{"compound": "glassy HfSiO4", "system": "reaction Si-O + H2O → Si-OH + H-O of one molecule with one Si-O bond, at one 1.62 Å bond picked as typical, with the attacked Si bonded to 4 O, and the leaving O to 2 Si at an angle of 133° to the bond", "method": "r2SCAN on r2SCAN+rVV10 geometries", "remark": "not checked against measurements; a learned potential made the glass; the search is unsure in glasses with a metal", "encounter complex energy relative to the infinitely separated molecule and glass [eV]": -0.23}
{"compound": "amorphous Hf2Si2O5N2", "system": "reaction Si-O + HF → Si-F + H-O of one molecule with one Si-O bond, at one 1.64 Å bond picked for a low transition state and for a low product, with the attacked Si bonded to 3 O and 1 N, and the leaving O to 1 Si and 2 Hf at angles of 90° and 138° to the bond", "method": "r2SCAN on r2SCAN+rVV10 geometries", "remark": "not checked against measurements; a learned potential made the glass; the search is unsure in glasses with a metal", "encounter complex energy relative to the infinitely separated molecule and glass [eV]": -0.43}